Formula, Symmetry, Case, Theory, Remark, Result
BaYBSe₄, "P2₁/m, no. 11", "iodine-for-selenium substitution (I_Se) (site 1 of 3), 1 in 16", r2SCAN+D3(BJ)-ATM, -, M_tot per cell 1 μB; maximum local spin moment 0.269 μB
PbBrI, "Pnma, no. 62", "indium-for-lead substitution (In_Pb), 1 in 8", LDA, "doubtful: the moment doesn't fit the electron count, so bands are partly filled on this k-mesh", M_tot per cell 0.818 μB; maximum local spin moment 0.236 μB
SrY2F8, P4/mmm, "neutral Y interstitial, 33-atom cell", GGA-PBEsol, -, M_tot per cell 1 μB; maximum local spin moment 0.131 μB
RaCrS₂, "P4/nmm, no. 129", "selenium-for-sulfur substitution (Se_S) (6-fold site), 1 in 16", HSE12s, -, M_tot per cell 32 μB; maximum local spin moment 3.546 μB
NaYP₂O₇, "P2₁, no. 4", "germanium-for-phosphorus substitution (Ge_P) (site 1 of 2), 1 in 8", r²SCAN, -, M_tot per cell 1 μB; maximum local spin moment 0.416 μB
wolframite InNbO₄, -, "chromium-for-indium substitution (Cr_In), 1 in 4", r2SCAN+rVV10, -, M_tot per cell 3 μB; maximum local spin moment 2.591 μB
RbReO4, I41/a, "W substituting for Re, 1 in 8", r²SCAN, -, M_tot per cell 1 μB; maximum local spin moment 0.222 μB
TiVCl₆, "C2/m, no. 12", "zirconium-for-vanadium substitution (Zr_V), 1 in 4", r2SCAN+D3(BJ), -, M_tot per cell 1 μB; maximum local spin moment 2.270 μB
SrCuTeF, P4/nmm, "Sb substituting for Te, 1 in 8", HSE, doubtful, M_tot per cell 1 μB
HfZr₂SnSe₈, "P3̄m1, no. 164", "vanadium-for-hafnium substitution, 1 in 4", optB88-vdW, doubtful, M_tot per cell 1.008 μB
AgCNS, "Pnnm, no. 58", "selenium-for-nitrogen substitution (Se_N), 12.5% Se", GGA-PBEsol, -, M_tot per cell 1 μB; maximum local spin moment 0.318 μB
α-MoB2, P6/mmm, "Cr substituting for Mo, 1 in 8", PBEsol+SOC, doubtful, M_tot per cell 1.596 μB
LiOH, "P4/nmm, no. 129", "neutral hydrogen monovacancy (V_H), 24-atom cell", r2SCAN+D3(BJ), -, M_tot per cell 1 μB; maximum local spin moment 0.804 μB
InAlPSb, "Cm, no. 8", "neutral phosphorus monovacancy (V_P) (site 2 of 4), 32-atom cell", r²SCAN, "doubtful: the moment doesn't fit the electron count, so bands are partly filled on this k-mesh", M_tot per cell 0.889 μB; maximum local spin moment 0.134 μB
AgAlSnSe₄, "I4̄, no. 82", "iodine-for-selenium substitution (I_Se), 1 in 20", GGA-PBEsol, -, M_tot per cell 0.926 μB; maximum local spin moment 0.154 μB
In₂Al₂P₃As, "P3m1, no. 156", "silicon-for-aluminum substitution (Si_Al) (next to 1 As and 3 P), 1 in 8", r2SCAN+D3(BJ), "doubtful: the moment doesn't fit the electron count, so bands are partly filled on this k-mesh", M_tot per cell 0.556 μB; maximum local spin moment 0.115 μB
HfCrRuAl, F-43m, "neutral Hf-on-Ru antisite, 32-atom cell", LAK, "doubtful: the moment doesn't fit the electron count, so bands are partly filled on this k-mesh", M_tot per cell 21.77 μB; maximum local spin moment 3.344 μB
alpha-quartz GeO₂, "P3₁21, no. 152", "iridium-for-germanium substitution (Ir_Ge), 1 in 9", r²SCAN, -, M_tot per cell 1 μB; maximum local spin moment 0.469 μB
Cd₄S₃Te, "P4̄m2, no. 115", "antimony-for-sulfur substitution (Sb_S) (site 2 of 2), 1 in 12", optB86b-vdW, doubtful, M_tot per cell 0.325 μB; maximum local spin moment 0.079 μB
CaGa₂O₄, "Fd3̄m, no. 227", "sodium-for-calcium substitution (Na_Ca), 1 in 4", optB86b-vdW, -, M_tot per cell 0.999 μB; maximum local spin moment 0.167 μB
CrSnO2, R-3m, "N substituting for O, 1 in 14", HISS, doubtful, M_tot per cell 20.93 μB
Na₂ZrF₆, "P3̄1m, no. 162", "neutral sodium monovacancy (V_Na), 27-atom cell", GGA-PBEsol, -, M_tot per cell 1 μB; maximum local spin moment 0.160 μB
B1 ZnO, -, "vanadium-for-zinc substitution, 12.5% V", PBEsol+U, -, M_tot per cell 2.984 μB; maximum local spin moment 2.683 μB
Hf₄S₃Se₅, "P3m1, no. 156", "antimony-for-selenium substitution (Sb_Se) (site 4 of 5), 1 in 20", rVV10, "doubtful: the moment doesn't fit the electron count, so bands are partly filled on this k-mesh", M_tot per cell 0.556 μB; maximum local spin moment 0.166 μB
YAgS₂, "P4̄2₁m, no. 113", "neutral yttrium monovacancy (V_Y), 32-atom cell", DD-PBE0, doubtful, M_tot per cell 1 μB
Y₄Sc₂O₉, "C2/m, no. 12", "neutral scandium monovacancy (V_Sc), 30-atom cell", GGA-PBEsol, -, M_tot per cell 1 μB; maximum local spin moment 0.301 μB
Ga₅Al₂As₆Sb, "R3m, no. 160", "neutral antimony interstitial (Sbᵢ), 42-atom cell", GGA-PBEsol, doubtful: it relaxed to a cell whose proportions differ from the given one's by over 8%, M_tot per cell 0.500 μB; maximum local spin moment 0.089 μB
Al₆PAsSb₄, "P1, no. 1", "neutral phosphorus interstitial (Pᵢ), 48-atom cell", LDA, -, M_tot per cell 0.979 μB; maximum local spin moment 0.223 μB
PbSnO₃, "R3̄, no. 148", "bismuth-for-tin substitution (Bi_Sn), 1 in 8", BEEF-vdW, -, M_tot per cell 0.999 μB; maximum local spin moment 0.180 μB
YSc₂AlN₄, "R3̄m, no. 166", "neutral aluminum monovacancy (V_Al), 32-atom cell", TASK, "doubtful: the moment doesn't fit the electron count, so bands are partly filled on this k-mesh", M_tot per cell 2.719 μB; maximum local spin moment 0.169 μB
CaMnC₂O₆, "R3̄, no. 148", "lanthanum-for-calcium substitution (La_Ca), 1 in 4", WC, -, M_tot per cell 19 μB; maximum local spin moment 4.419 μB
Cd₇Se₆Te, "R3m, no. 160", "copper-for-cadmium substitution (Cu_Cd) (site 5 of 7), 1 in 21", r2SCAN+D3(BJ)-ATM, doubtful, M_tot per cell 0.498 μB; maximum local spin moment 0.121 μB